| Crystal | Symmetry | Case | Method | Quadrupole coupling eQVzz/h of ⁶⁹Ga [MHz] | Net spin on the atom (in its Voronoi cell) [electrons] |
|---|---|---|---|---|---|
| wurtzite GaN | P63mc | Co on Ga's site, charge -1, spin 3/2, about C3v symmetry, nucleus: Ga with 4 N at 1.95 to 1.97 Å, 5.17 Å from the atom with the most spin | r²SCAN on HSE06 geometries | 5.82 | 0.001 |